At the HISS level, hydrogen interstitial close to the amorphous HfO<sub>2</sub>/amorphous Al<sub>2</sub>O<sub>3</sub> interface (distance to interface 2 = 1.4 Å, in a-Al<sub>2</sub>O<sub>3</sub>, CN(O) = 1 at q = +1, CN(Hf) = 2 at q = -1) (remark: one site in one model; not converged with the cell's size; its depth differs with its charge; the same calculation in HSE06 missed its lab check) shows a Fermi level above the amorphous HfO<sub>2</sub> VBM at which charge states +1 and -1 have equal formation energy of 3.80 eV.

At the r2SCAN level, oxygen interstitial close to the amorphous HfO<sub>2</sub>/amorphous SiO<sub>2</sub> interface (in amorphous SiO<sub>2</sub>, 0.7 Å from interface 2, coordinated by 1 Hf and 1 Si in charge state 0 and by 2 Hf and 1 Si in charge state -2) (remark: one site in one model; the defect moves or rebonds away from this site; its depth differs with its charge; the same calculation in HSE06 missed its lab check) shows a Fermi level above the amorphous HfO<sub>2</sub> VBM at which charge states 0 and -2 have equal formation energy of 1.05 eV.